Calculated properties

Task: estimate the r2SCAN result for a Si dangling bond (backed by two Si and one Ge, a model of the Pb1 centre) near the interface of SiO₂ on Si₀.₇₅Ge₀.₂₅(001) coherently strained to Si (1.0 Å into the Si0.75Ge0.25 from interface 1, total charge 0, reaction: Si• + H2S → Si-SH + H) (remark: one path at one site in one model; an end point may not be fully relaxed; the end is hardly a minimum; not checked against measurements).
Answer: final-state energy, E_FS, with the bare neutral dangling bond and H₂S in the gas phase as the energy zero 1.77 eV